r2SCAN+rVV10 gives YCuTe2 (P3m1) a mass density of 6.10 g cm⁻³, a formation energy with respect to competing phases of 24 meV/atom and a cohesive energy per atom of 4.42 eV/atom.
r2SCAN+rVV10 predicts that RbVHSe (P4/mmm) has a ΔE_f of -0.8 eV/atom.
vdW-DF-cx gives MgAl2H8 (P2) a mass density of 1.31 g cm⁻³ and a formation energy with respect to competing phases of 87 meV/atom. Measurements on MgAl2H8 (P-3m1) find a density of 1.1 g/cm³.
r2SCAN+D4 gives (SOCl2)(POCl3) (P2_1) a magnetic moment of 0.0 Bohr magnetons per atom.
HSE06+D3 gives As2Se2S (Cmc21) a calculated smallest valence-to-conduction band separation at the same k-point of 2.01 eV, a mass density of 4.54 g cm⁻³ and a formation energy with respect to competing phases of 46 meV/atom.
hybrid DFT (HSE06) gives AlP (aluminum phosphide) (Aem2) a magnetic moment of 0.0 Bohr magnetons per atom.
DFT (PBE) gives SrNdTi2O6 (Pmn2_1) a mass density of 5.78 g cm⁻³, a formation energy with respect to competing phases of -3 meV/atom and a density of states at the Fermi energy of 0.32 per eV per atom.
DFT (r2SCAN) gives Sr2CuFeO3Se (P4/nmm) a mass density of 5.68 g cm⁻³, a formation energy with respect to competing phases of -22 meV/atom and a cohesive energy per atom of 4.98 eV/atom.